crystal  space group  functional  heat of formation [eV per atom]
Ba3Sr3Ga2N6  P-6  r²SCAN  -0.72